Calculated properties

amorphous InGaZnO4 (cooled at 3 K/ps), Zn atom (bonded to 4 O; 3.80 Å from the defect) at an O vacancy (charge +2; the missing O was bonded to 2 In, 1 Ga and 1 Zn; nearest metals In at 2.4 Å, In at 2.5 Å, Zn at 2.5 Å, Ga at 2.9 Å and Ga at 3.4 Å)
functional: LAK on r2SCAN geometries
remark: such values missed their lab check; a learned potential made the glass
⁶⁷Zn quadrupole coupling constant (C_Q): 19.7 MHz